Simulation summary

CuScSnTe2Se (Cmcm, no. 63) by DFT (r2SCAN) -> conduction-band effective mass 0.66 m_e
Pd2TiAl (P4/mmm, no. 123) by DFT (r2SCAN) -> average volume per atom 15 Å^3/atom
Dy3Ru4Si12 (Cmce, no. 64) by DFT (r2SCAN) -> density of states at the Fermi energy 0.21 per eV per atom
La4O3N (Cmmm, no. 65) by DFT (r2SCAN) -> plasma frequency ω_p 5.32 eV, v_F,rms 7.16 ×10⁵ m/s, product of resistivity and mean free path 13.0 ×10⁻¹⁶ Ω m², lowest plasma frequency ω_p 5.11 eV, maximum plasma frequency 5.54 eV, ρλ along the most favorable axis 12.3 ×10⁻¹⁶ Ω m²
SrCaGaSn (Amm2) by DFT (r2SCAN) -> N(E_F) including spin-orbit coupling 0.29 per eV per atom
AgMn2Se4 (Fd-3m) by DFT (r2SCAN) -> C11 75.4 GPa, C12 59.5 GPa, C44 21.9 GPa
SrRhCu2 (R-3m, no. 166) by DFT (r2SCAN) -> average volume per atom 20 Å^3/atom
Ca2ScPt4Al3 (P-4m2, no. 115) by DFT (r2SCAN) -> closest Pt–Al contact distance 2.50 Å, closest Sc–Pt contact distance 2.64 Å, closest Ca–Al contact distance 3.25 Å
La2FeAlO6 (R-3) by GW (G₀W₀@r2SCAN) -> calculated minimum vertical gap between the valence and conduction bands 3.36 eV, calculated band gap with SOC 3.36 eV, quasiparticle weight at the valence band maximum 0.72, CBM quasiparticle weight Z 0.68
BaSrAu2 (Amm2, no. 38) by DFT (r2SCAN) -> 400–700 nm absorption cross section per volume of a sphere in water in the small-particle limit 33 μm²/μm³, 700–1350 nm absorption cross section per volume of a sphere in water in the small-particle limit 9.4 μm²/μm³
AuGaAl (P42/mmc, no. 131) by DFT (r2SCAN) -> modulus of the aluminum nuclear quadrupole coupling e²Qq/h 2.42 MHz, highest nuclear quadrupole resonance frequency of aluminum 0.727 MHz
Rh2Pt8Zn (C2/m, no. 12) by DFT (r2SCAN) -> C11 360 GPa, C12 210 GPa, C13 168 GPa, C22 346 GPa, C23 209 GPa, C33 366 GPa